First-principles data

Q: What does r2SCAN+U give for the (010) face of MnVSbO6 in Pbcn, No. 60 (top layer 2 O, then Mn, from the bulk band edges)?
A: The ionization energy is 5.7 eV.

Q: What does r2SCAN with HSE06 band edges give for a hydrogen interstitial in Hf2RuPdBi2 in I-42d, No. 122 (under the most favorable growth conditions for the defect)?
A: The formation energy with Fermi level in mid gap is 1.01 eV.